First-principles data

EV93 gives ordered Fr₂PdSb₀.₂₅P₀.₇₅ (Imm2, #44) an electronic DOS in a window of about ±0.4 eV centered on the Fermi energy of 0.511 states/eV per atom.
TPSS predicts that Cr2CN (Pmmn) (remark: doubtful: it includes the strain energy of another functional's geometry) has a configurational energy (P6̄m2 ordering taken as zero) of 9.015 meV/atom.